First-principles data

According to mTASK, the (11-20) face of BaAlSnH (P3m1) (film 9.1 angstroms in thickness) has a calculated electronic band gap of 1.24 eV.
According to DFT (PBEsol), a neutral K interstitial in Rb2K2OBr2 (I4/mmm) (35-atom cell) (remark: doubtful) has a total magnetization of the cell of 0.500 Bohr magnetons and a largest local spin magnetic moment μ_spin of 0.021 Bohr magnetons.
According to optB88-vdW, a neutral Ti-on-Nb antisite (site 2 of 3) in Nb2TiC3 (C2/m) (36-atom cell, from the pure elements) (remark: doubtful: it includes the strain energy of another functional's geometry) has an energy of formation of -0.81 eV.
According to SevenNet-l3i5 (machine-learned potential), V4Co4SiGe3 (P-43m) has a transverse sound velocity vt of the polycrystalline aggregate of 2.087 km/s and a Debye temperature ΘD from the average sound velocity of 292.9 K.
At the HISS level, the (001) face of gadolinium disulfide (P21/c) (film 15.5 angstroms in thickness) shows a calculated electronic band gap of 1.93 eV.
According to HISS, the (100) surface of Ba2CrO3F (P4/nmm) (9.8 Å film) has a CBM depth below vacuum of 1.05 eV.
According to MS-PBEl, Zr2TaC2N (P3m1) (remark: doubtful: it includes the strain energy of another functional's geometry) has a ΔHf of -1.01 eV per atom.
At the BEEF-vdW level, Mg2Y2Rh4Sn3Si (Cm) shows a density of states within about 0.4 eV of the Fermi energy of 0.500 states/eV per atom.